DFT results

With r²SCAN, we obtain for ZnAuSr3 (space group Pmmn) a resistivity–mean free path product along the worst axis of 26.9 ×10⁻¹⁶ Ω m².
With r²SCAN, we obtain for Sr7YbIr2O12 (space group R32) a resistivity–mean free path product along the worst axis of 97.2 ×10⁻¹⁶ Ω m² and a spin polarization P of the electric current of -100 %.
With r²SCAN, we obtain for BiSnPd2La (space group P4/nmm) a resistivity–mean free path product along the worst axis of 25.3 ×10⁻¹⁶ Ω m².
Calculations on Y4SbAsSe2 (space group P2/m) with r2SCAN+rVV10 yield a resistivity–mean free path product along the worst axis of 21.5 ×10⁻¹⁶ Ω m².